Simulation summary

Task: estimate the r²SCAN result for an O atom (bonded to 2 In and 2 Ga; 2.59 Å from the defect) at an O vacancy holding one H (charge +1; as H on metal; the missing O was bonded to 2 In, 1 Ga and 1 Zn; nearest metals Ga at 1.8 Å, Zn at 2.1 Å, In at 2.2 Å, In at 2.5 Å and In at 3.4 Å) in amorphous oxide with a metal composition of In:Ga:Zn = 3:2:1 (remark: such values missed their lab check; a learned potential made the glass).
Answer: ¹⁷O quadrupolar coupling constant C_Q -1.97 MHz and EFG asymmetry parameter η 0.71

Task: estimate the HSE06 on r²SCAN geometries result for an O atom (bonded to 3 Ga at 1.83 to 1.91 Å) (the 3rd highest in coupling of 5 such) in amorphous Ga2O3 (defect-free, quenched sample 5) (remark: such values missed their lab check; a learned potential made the glass).
Answer: ¹⁷O quadrupolar coupling constant C_Q 6.17 MHz

Task: estimate the r²SCAN result for an O atom (bonded to 3 In and 1 Zn at 2.09 to 2.30 Å) in amorphous In-Ga-Zn oxide (In:Ga:Zn = 3:1:1) (defect-free, quenched sample 7) (remark: such values missed their lab check; a learned potential made the glass).
Answer: ¹⁷O quadrupolar coupling constant C_Q -2.35 MHz and EFG asymmetry parameter η 0.33

Task: estimate the HSE06 on r²SCAN geometries result for an O atom (bonded to 4 Zn; 2.91 Å from the defect) at an O vacancy holding two H (charge 0; as two H on metals; the missing O was bonded to 4 Zn; nearest metals Zn at 1.6 Å, Zn at 1.8 Å, Zn at 2.3 Å, Zn at 2.6 Å and Zn at 3.4 Å) in amorphous Ga-Zn-O with Ga:Zn = 1:2 (remark: such values missed their lab check; a learned potential made the glass).
Answer: ¹⁷O quadrupolar coupling constant C_Q 1.85 MHz

Task: estimate the HSE06 on r²SCAN geometries result for an O atom (bonded to 3 Ga; 2.43 Å from the defect) at interstitial H (charge +1; as a hydroxyl; nearest metals Ga at 2.4 Å, Ga at 2.4 Å, Ga at 2.8 Å, Ga at 3.0 Å and Ga at 3.1 Å) in amorphous Ga-Zn-O with Ga:Zn = 5:1 (remark: such values missed their lab check; a learned potential made the glass).
Answer: ¹⁷O quadrupolar coupling constant C_Q 4.54 MHz

Q: What does r²SCAN give for an O atom (neighbours Ga at 1.93 Å (which has 4 O), Zn at 1.93 Å (4 O), In at 2.10 Å (5 O), Zn at 2.34 Å (5 O); H at 2.04 Å; 1.78 Å from the defect) at an O vacancy with one H 3.7 Å away (charge -1; as H on metal; the missing O was bonded to 1 In, 1 Ga and 2 Zn; the metals nearest to the vacant site are Ga at 1.2 Å, Ga at 1.7 Å, Ga at 2.8 Å, Zn at 3.0 Å and In at 3.3 Å) in melt-quenched amorphous InGaZnO4 (quench rate 3 K/ps) (remark: such values missed their lab check; a learned potential made the glass; it may ionize in a larger cell; metals trap two of the electrons, and in HSE06 such forms are almost never as stable as charge +1)?
A: The ¹⁷O quadrupolar coupling constant C_Q is 3.96 MHz and the EFG asymmetry parameter η is 0.67.

Q: What does r²SCAN give for an O atom (bonded to 1 In and 2 Ga; to 2 In and 2 Ga without the defect; 3.39 Å from the defect) at interstitial H (charge +1; as a hydroxyl; nearest metals Ga at 2.3 Å, In at 2.6 Å, In at 2.7 Å, In at 2.9 Å and In at 2.9 Å) in amorphous oxide with a metal composition of In:Ga:Zn = 2:3:1 (remark: such values missed their lab check; a learned potential made the glass; the sign means little, as η is near 1)?
A: The ¹⁷O quadrupolar coupling constant C_Q is -4.36 MHz and the EFG asymmetry parameter η is 0.99.

Task: estimate the r²SCAN result for an O atom (bonded to 2 In and 2 Zn; 2.98 Å from the defect) at interstitial H (charge -1; as H on metal; nearest metals In at 1.9 Å, Zn at 2.0 Å, In at 2.2 Å, In at 3.2 Å and In at 3.2 Å) in amorphous In-Zn-O with In:Zn = 1:2 (remark: such values missed their lab check; a learned potential made the glass; usually not the lowest form at this charge).
Answer: ¹⁷O quadrupolar coupling constant C_Q 2.01 MHz and EFG asymmetry parameter η 0.63

Q: What does LAK on r²SCAN geometries give for an O atom (of a hydroxyl; neighbours Ga at 1.92 Å (which has 4 O), In at 2.17 Å (5 O); H at 0.974 Å; 0.97 Å from the defect) at interstitial H (charge -1; as a hydroxyl; nearest metals Ga at 2.4 Å, In at 2.7 Å, In at 2.8 Å, Ga at 3.0 Å and Ga at 3.1 Å) in amorphous In-Ga-O with In:Ga = 1:1 (remark: such values missed their lab check; a learned potential made the glass; it may ionize in a larger cell; metals trap two of the electrons, and in HSE06 such forms are almost never as stable as charge +1; the sign means little, as η is near 1)?
A: The ¹⁷O quadrupolar coupling constant C_Q is -7.18 MHz and the EFG asymmetry parameter η is 0.77.

Q: What does LAK on r²SCAN geometries give for an O atom (bonded to 3 In and 1 Zn; 3.84 Å from the defect) at interstitial H (charge -1; as H on metal; nearest metals In at 1.8 Å, In at 1.9 Å, In at 2.1 Å, Zn at 3.1 Å and In at 3.4 Å) in amorphous In-Zn-O with In:Zn = 5:1 (remark: such values missed their lab check; a learned potential made the glass; the structure isn't a minimum in HSE06; usually not the lowest form at this charge; the sign means little, as η is near 1)?
A: The ¹⁷O quadrupolar coupling constant C_Q is -1.75 MHz.

Q: What does HSE06 on r²SCAN geometries give for an O atom (bonded to 3 In and 1 Zn; 2.96 Å from the defect) at interstitial H (charge -1; as H on metal; nearest metals Zn at 1.8 Å, In at 1.9 Å, Zn at 2.3 Å, Zn at 2.9 Å and In at 3.5 Å) in amorphous In-Zn-O with In:Zn = 2:1 (remark: such values missed their lab check; a learned potential made the glass; usually not the lowest form at this charge)?
A: The ¹⁷O quadrupolar coupling constant C_Q is 3.27 MHz.

Q: What does HSE06 on r²SCAN geometries give for an O atom (neighbours Ga at 1.91 Å (which has 4 O), Zn at 2.10 Å (4 O), Zn at 2.17 Å (4 O), In at 2.26 Å (5 O); 2.95 Å from the defect) at interstitial H (charge -1; as H on metal; nearest metals Zn at 1.7 Å, Zn at 1.8 Å, Zn at 1.9 Å, Ga at 3.5 Å and In at 3.5 Å) in amorphous oxide with a metal composition of In:Ga:Zn = 2:1:3 (remark: such values missed their lab check; a learned potential made the glass; usually not the lowest form at this charge; includes a lasting rearrangement of the glass; the sign means little, as η is near 1)?
A: The ¹⁷O quadrupolar coupling constant C_Q is -3.57 MHz and the EFG asymmetry parameter η is 0.90.

Task: estimate the HSE06 on r²SCAN geometries result for an O atom (bonded to 1 Ga and 2 Zn; to 1 Ga and 3 Zn without the defect; 3.80 Å from the defect) at interstitial H (charge +1; as a hydroxyl; nearest metals Ga at 2.2 Å, Ga at 2.4 Å, Ga at 2.6 Å, Ga at 3.1 Å and Zn at 3.3 Å) in amorphous Ga-Zn oxide (Ga:Zn = 2:1) (remark: such values missed their lab check; a learned potential made the glass).
Answer: ¹⁷O quadrupolar coupling constant C_Q 5.03 MHz

Task: estimate the HSE06 on r²SCAN geometries result for an O atom (bonded to 4 In; 3.88 Å from the defect) at an O vacancy with one H 2.1 Å away (charge -1; as H on metal; the missing O was bonded to 3 In; the metals nearest to the vacant site are In at 1.6 Å, In at 1.8 Å, In at 2.1 Å, In at 3.6 Å and In at 3.8 Å) in amorphous In2O3 (remark: such values missed their lab check; a learned potential made the glass; it may ionize in a larger cell; metals trap two of the electrons, and in HSE06 such forms are almost never as stable as charge +1).
Answer: ¹⁷O quadrupolar coupling constant C_Q -2.53 MHz

Q: What does HSE06 on r²SCAN geometries give for an O atom (bonded to 1 In and 2 Ga at 1.82 to 2.12 Å) in amorphous In-Ga-O with In:Ga = 1:2 (no defects, quench #8) (remark: such values missed their lab check; a learned potential made the glass)?
A: The ¹⁷O quadrupolar coupling constant C_Q is 5.31 MHz.

Task: estimate the HSE06 on r²SCAN geometries result for an O atom (bonded to 1 In and 2 Ga at 1.86 to 2.20 Å) (the higher in coupling of 2 such) in amorphous In-Ga oxide (In:Ga = 1:5) (defect-free, quenched sample 8) (remark: such values missed their lab check; a learned potential made the glass).
Answer: ¹⁷O quadrupolar coupling constant C_Q 5.06 MHz

Q: What does r²SCAN give for an O atom (bonded to 3 In and 1 Ga; 3.04 Å from the defect) at an O vacancy holding two H (charge +2; as one H on metal and a hydroxyl; the missing O was bonded to 2 In and 2 Zn; nearest metals In at 1.9 Å, Zn at 2.1 Å, Zn at 2.2 Å, In at 2.6 Å and Zn at 3.7 Å) in amorphous oxide with a metal composition of In:Ga:Zn = 5:1:3 (remark: such values missed their lab check; a learned potential made the glass)?
A: The ¹⁷O quadrupolar coupling constant C_Q is -1.53 MHz and the EFG asymmetry parameter η is 0.74.

Task: estimate the r²SCAN result for an O atom (bonded to 2 In and 2 Zn at 1.90 to 2.24 Å) in amorphous In-Zn-O with In:Zn = 1:5 (no defects, quench #5) (remark: such values missed their lab check; a learned potential made the glass).
Answer: ¹⁷O quadrupolar coupling constant C_Q 2.66 MHz and EFG asymmetry parameter η 0.66

Q: What does HSE06 on r²SCAN geometries give for an O atom (bonded to 1 In and 3 Zn at 1.94 to 2.12 Å) in amorphous oxide with a metal composition of In:Ga:Zn = 1:3:6 (no defects, quench #5) (remark: such values missed their lab check; a learned potential made the glass)?
A: The ¹⁷O quadrupolar coupling constant C_Q is -1.77 MHz.

Task: estimate the r²SCAN result for an O atom (neighbours Ga at 1.91 Å (which has 4 O), Ga at 1.98 Å (5 O), In at 2.27 Å (6 O), In at 2.40 Å (3 O); 2.51 Å from the defect) at an O vacancy with one H 2.6 Å away (charge -1; as H on metal; the missing O was bonded to 2 In and 1 Ga; the metals nearest to the vacant site are In at 1.4 Å, In at 1.9 Å, Ga at 2.2 Å, In at 3.4 Å and In at 3.4 Å) in amorphous In-Ga oxide (In:Ga = 2:1) (remark: such values missed their lab check; a learned potential made the glass; metals trap two of the electrons, and in HSE06 such forms are almost never as stable as charge +1).
Answer: ¹⁷O quadrupolar coupling constant C_Q -4.43 MHz and EFG asymmetry parameter η 0.59

Q: What does LAK on r²SCAN geometries give for an O atom (bonded to 2 In and 2 Zn; 2.96 Å from the defect) at an O vacancy (charge 0; the missing O was bonded to 1 In and 2 Zn; nearest metals In at 1.3 Å, Zn at 1.7 Å, Zn at 2.7 Å, Zn at 2.8 Å and Zn at 3.2 Å) in amorphous In-Ga-Zn oxide (In:Ga:Zn = 5:1:6) (remark: such values missed their lab check; a learned potential made the glass; includes a lasting rearrangement of the glass; the sign means little, as η is near 1)?
A: The ¹⁷O quadrupolar coupling constant C_Q is 3.65 MHz.

Q: What does HSE06 on r²SCAN geometries give for an O atom (bonded to 1 In and 2 Ga; 2.81 Å from the defect) at an O vacancy (charge 0; the missing O was bonded to 3 Ga; nearest metals Ga at 1.5 Å, Ga at 1.6 Å, Ga at 2.6 Å, Ga at 3.5 Å and Zn at 3.5 Å) in amorphous oxide with a metal composition of In:Ga:Zn = 1:4:1 (remark: such values missed their lab check; a learned potential made the glass)?
A: The ¹⁷O quadrupolar coupling constant C_Q is 5.43 MHz.

Q: What does HSE06 on r²SCAN geometries give for an O atom (bonded to 2 Ga and 2 Zn at 1.90 to 2.05 Å) in amorphous oxide with a metal composition of In:Ga:Zn = 2:1:2 (no defects, quench #6) (remark: such values missed their lab check; a learned potential made the glass)?
A: The ¹⁷O quadrupolar coupling constant C_Q is -2.42 MHz.

Task: estimate the r²SCAN result for an O atom (bonded to 4 Zn at 1.95 to 2.03 Å) in amorphous Ga-Zn oxide (Ga:Zn = 1:5) (defect-free, quenched sample 5) (remark: such values missed their lab check; a learned potential made the glass; the sign means little, as η is near 1).
Answer: ¹⁷O quadrupolar coupling constant C_Q 1.71 MHz and EFG asymmetry parameter η 0.91